A surface Ir atom (bonded to 9 Ir, and to N of the adsorbate; 0.1 Å above the adsorbate-free surface's top heavy atom) beside intact adsorbed tBuNH2 on Ir(111) (clean surface) (coverage 0.98 per nm²) was studied in PBEsol ΔSCF on r²SCAN+rVV10 geometries (remark: its lab check passed, but had no case like this), where its Ir 4f7/2 BE (vs. EF, one-point calibration to experiment) equals 60.67 eV and its Ir 4f7/2 binding energy shift relative to the substrate peak equals -0.14 eV.